[vdW-DF-C09] tetragonal MgHfGa2 in P4/mmm: E_form = -0.36 eV/atom
[r2SCAN] Sr4MnCuO6 in C2/m: E_form = -2.49 eV/atom
[rSCAN] tetragonal GaBP2 in P-4m2, (110) plane strained biaxially by +2.4%: calculated minimum direct band gap = 0.979 eV
[HSE06] K in Im-3m, +2% biaxial strain in the (001) plane: DOS within ~0.2 eV of EF = 0.659 states/eV per atom, average Fermi velocity = 9.608 10⁵ m/s